compound & case & functional & remark & most stable defect charge state at the valence-band edge of 4H-SiC [e] & equilibrium charge state at E$_F$ = E$_C$ in 4H-SiC [e] \\
\hline
C_Si near the interface of SiO$_2$ on polar 4H-SiC faces, structure model 3 & 0.8 Å into the 4H-SiC from interface 1, the Si face, (0001), of 4H-SiC against SiO2, at a site bonded to 3 C + 1 O & HISS & one site in one model; shallow levels aren't counted; its rebonding leaves an atom further out short of a bond & 2 & -2 \\
interstitial C near the interface of Al2O3 on 4H-SiC(0001) & 0.7 Å into the amorphous Al2O3 from interface 1, the Si face, (0001), of 4H-SiC against Al2O3, bonded to 1 C + 3 Si at charge +2, bonded to 4 Si at charge -2 & r2SCAN meta-GGA & one site in one model; shallow levels aren't counted; includes a wider rearrangement of the stack; the defect moves or rebonds away from this site; its depth differs with its charge & 2 & -2 \\